DFT results

[MACE-MPA-0 (machine-learned potential)] HfTi2Nb3CN5 in Cm (remark: doubtful: the cell and its end members may not have kept one structure): enthalpy of mixing ΔH_mix from the C2/m end members HfTi2Nb3N6 and HfTi2Nb3C6 = -24.46 meV/atom
[MACE-MPA-0 (machine-learned potential)] HfTi2Nb3C3N3 in Cm (remark: doubtful: the cell and its end members may not have kept one structure): enthalpy of mixing ΔH_mix from the C2/m end members HfTi2Nb3N6 and HfTi2Nb3C6 = -54.02 meV/atom
[PW91] HfTi2Nb3C5N in Cm (remark: doubtful: it includes the strain energy of another functional's geometry): enthalpy of mixing ΔH_mix from the C2/m end members HfTi2Nb3N6 and HfTi2Nb3C6 = -24.25 meV/atom